DFT results

GaN, O incorporated on the N sublattice (ON), charge state +1 | r²SCAN | separation between the oxygen atom and each of its 3 nearest gallium atoms 2.03 angstrom | O–Ga bond-stretching force constant (3 nearest Ga neighbours) 2.5 eV/Å² | separation between oxygen and its 4th closest neighboring gallium atom 2.05 angstrom | bond-stretching force constant k between O and its 4th closest Ga atom 2.3 eV/Å²
GaP, O interstitial defect (O<sub>i</sub>), charge state -2 | r²SCAN | separation between the oxygen atom and each of its 4 nearest gallium atoms 2.04 angstrom | O–Ga bond-stretching force constant (4 nearest Ga neighbours) 2.7 eV/Å² | separation between the oxygen atom and each of its 6 nearest phosphorus atoms 2.87 angstrom | O–P bond-stretching force constant (6 nearest P neighbours) 2.9 eV/Å²
α-Ga2O3 in R-3c | HSE06 | separation between the oxygen atom and each of its 2 nearest gallium atoms 1.92 angstrom | O–Ga bond-stretching force constant (2 nearest Ga neighbours) 6.3 eV/Å² | oxygen–gallium separation for the 3rd to 4th closest neighbouring gallium atoms 2.08 angstrom | spring constant for stretching between oxygen and the 3rd to 4th closest gallium atoms 1.1 eV/Å²